Simulation summary

At the r2SCAN level, Mg4Pd2Cu (space group R-3m) shows an electron occupation of the 4d subshell per palladium atom of 9.7, a barycentre of the filled part of the Pd 4d band referenced to the Fermi energy of -3.29 eV, an electron occupation of the 3d subshell per copper atom of 9.9 and a barycentre of the filled part of the Cu 3d band referenced to the Fermi energy of -2.95 eV. According to r2SCAN, Ba5InGa2 (space group I4/mcm) has an electron occupation of the 4s subshell per gallium atom of 1.5, a barycentre of the filled part of the Ga 4s band referenced to the Fermi energy of -5.61 eV, an electron occupation of the 4p subshell per gallium atom of 3.1 and a barycentre of the filled part of the Ga 4p band referenced to the Fermi energy of -1.14 eV. According to r2SCAN, B2 ScIr has an electron occupation of the 3d subshell per scandium atom of 1.9, a barycentre of the filled part of the Sc 3d band referenced to the Fermi energy of -3.17 eV, an electron occupation of the 5d subshell per iridium atom of 8.1 and a barycentre of the filled part of the Ir 5d band referenced to the Fermi energy of -3.26 eV. According to r2SCAN, HfAuB (space group Cmcm) has an electron occupation of the 5d subshell per hafnium atom of 3.1, a barycentre of the filled part of the Hf 5d band referenced to the Fermi energy of -3.27 eV, an electron occupation of the 5d subshell per gold atom of 9.5, a barycentre of the filled part of the Au 5d band referenced to the Fermi energy of -5.33 eV, an electron occupation of the 2p subshell per boron atom of 2.6 and a barycentre of the filled part of the B 2p band referenced to the Fermi energy of -4.35 eV.